Calculated properties

compound	symmetry	case	method	remark	result
Au3Ag2Sn	C2/m	fixed Au3In2Sn cell	PBE	doubtful: it relaxed to a cell whose proportions differ from the given one's by over 8%	density of states within about 0.2 eV of the Fermi energy 0.313 states/eV per atom
PbHgTe2	R-3m	at 3 GPa	revTPSS	-	density of states within about 0.2 eV of the Fermi energy 0.336 states/eV per atom; average electron speed at the Fermi level 6.874 10⁵ m/s